Calculated properties

| formula | symmetry | system | theory | remark | result |
|---|---|---|---|---|---|
| tungsten mononitride | Pm-3m | Ru_N | optB86b-vdW on r2SCAN geometries | not checked against measurements | Ru impurity formation energy, referenced to bulk Ru and N2 2.91 eV |
| one Mo interstitial in FSG (SiOF) with 7% F | - | total cell charge 0, mean over cells of the lowest-energy site | r2SCAN+rVV10 on r2SCAN geometries | not checked against measurements; the glass is a bond-switching model; the glass settled further in some cells | E_sol (ref. bulk Mo) 4.78 eV; solution energy relative to a free molybdenum atom -1.21 eV |
| an extra La atom in amorphous SiO2 with one OH group to six Si | - | charge 0, mean over cells' lowest sites | DFT (r2SCAN) | not checked against measurements; the glass is a bond-switching model | E_sol (ref. bulk La) -1.73 eV; solution energy relative to a free lanthanum atom -5.66 eV |
| titanium trialuminide | I4/mmm | Hf_Ti, rich limits from the elemental reference phases or the onset of spontaneous vacancy formation, neglecting secondary compound phases | optB86b-vdW on r2SCAN geometries | not checked against measurements | solution energy of Hf under Ti-rich conditions, relative to bulk Hf 0.13 eV; solution energy of Hf under Al-rich conditions, relative to bulk Hf -1.49 eV |